compound; case; theory; remark; quadrupole coupling C_Q of ¹¹⁵In [MHz]; field-gradient asymmetry η
low-density amorphous InGaZnO4 (5.24 g/cm³); "In atom (bonded to 6 O; 3.96 Å from the defect) at interstitial H (charge -1; as a hydroxyl; nearest metals Ga at 2.5 Å, In at 2.6 Å, In at 2.9 Å, Ga at 2.9 Å and In at 3.0 Å)"; r2SCAN; "such values missed their lab check, which had only other elements; a learned potential made the glass; metals trap two of the electrons, and in HSE06 such forms are almost never as stable as charge +1; includes a lasting rearrangement of the glass"; 145; 0.39